{"compound": "O interstitial defect in a low-density amorphous InGaZnO4 network (5.24 g cm⁻³)", "system": "at a site where it rests at charge 0 as a peroxide ion, with O bonded to Ga at 1.93 Å, In at 2.14 Å, and O bonded to In at 2.24 Å, Zn at 2.31 Å, In at 2.31 Å", "method": "HSE06", "remark": "a learned potential made the glass; not checked against measurements, and a related check on crystals missed; a single hole may be bound too weakly; one site in one model", "effective U of the defect [eV]": -0.54}
{"compound": "interstitial H near the interface of nitrided SiO2 on the polar faces of 4H-SiC", "system": "4.9 Å into the 4H-SiC from interface 1, the Si face, (0001), of 4H-SiC against nitrided SiO2, bonded to 1 C + 1 Si at charge +1, bonded to 2 Si at charge -1", "method": "HISS", "remark": "one site in one model; its depth differs with its charge; the same calculation in HSE06 missed its lab check", "effective U for charge state 0 [eV]": -1.72}